formula, symmetry, system, functional, remark, DOS near E_F (about ±0.4 eV) [states/eV per atom]
monoclinic tantalum tin selenide (TaSn₃Se₈), P2/m, -, PBE+D3(BJ), -, 0.241
CoNiSi4, Pmmn, "Fe substituting for Co, 1 in 4", DFT-PBE, -, 0.251
monoclinic C1 Si5, C2/m, "As(C), site fraction 1/6", DFT-PBE, -, 0.101
rhombohedral tin silicide (Sn₉Si), R3m, "Al(Sn) (site 1 of 9), 3.7% Al doping", DFT (r2SCAN), doubtful, 0.124
HfTe2, P-3m1, "Bi substituting for Te, 1 in 18", PBE+D3(BJ), -, 0.337
VCoNiSi3, R3m, "neutral Si-on-Co antisite (next to 7 Si and 1 V), 36-atom cell", DFT-PBEsol, -, 0.514
cubic tantalum silicide (TaSi), Fm3̄m, -, optB88-vdW, -, 0.598
HfZrN2, P4/nmm, -, rSCAN, -, 0.295